First-principles data

Crystal, Symmetry, System, Method, Remark, Result
In4Br3Cl, Cm, -, DFT-LDA, doubtful: it includes the strain energy of another functional's geometry, mixing energy relative to InBr and InCl in the Cmcm structure 6.356 meV atom⁻¹
Ti2MoAl, Fm-3m, "neutral Al vacancy, 32-atom cell, from the pure elements", DFT (PBE), doubtful: it includes the strain energy of another functional's geometry, defect formation enthalpy ΔHf 2.8 eV
Ta2Mo2S5Te3, Cm, "In substituting for Mo (12-fold site), 12.5% In", DFT-LDA, "doubtful: the average over energy may be far from the value at the Fermi level itself, and can even change the other way", DOS near EF (about ±0.4 eV) 0.417 states/eV per atom
orthorhombic TiSi (titanium monosilicide), "Cmmm, orthorhombic", "neutral vacant silicon site, 32-atom cell", DFT (PBE), -, DOS near EF (about ±0.4 eV) 0.694 states/eV per atom
monoclinic zirconia, "P2_1/c, monoclinic", "substitutional nitrogen impurity at the oxygen site (4-fold site), 1 in 16", DFT (PBE), doubtful, highest spin moment of any atom 0.430 Bohr magnetons
tetragonal PdSi (palladium monosilicide), "P4/nmm, tetragonal", "(001) slab, 15.1 Å film", DFT (PBE), -, average nearest-neighbor distance 2.468 angstrom; film thickness t from the outermost nuclear positions 13.26 angstrom; separation of the closest pair of atoms 2.392 angstrom
LuTlPI, R3m, "sheet, 2 layers", rev-vdW-DF2, -, calculated smallest direct gap 1.914 eV
Si4Ge3Sn, P3m1, "neutral Ge vacancy (next to 4 Si), 32-atom cell, from the pure elements", rSCAN, doubtful: it includes the strain energy of another functional's geometry, defect formation enthalpy ΔHf 3.5 eV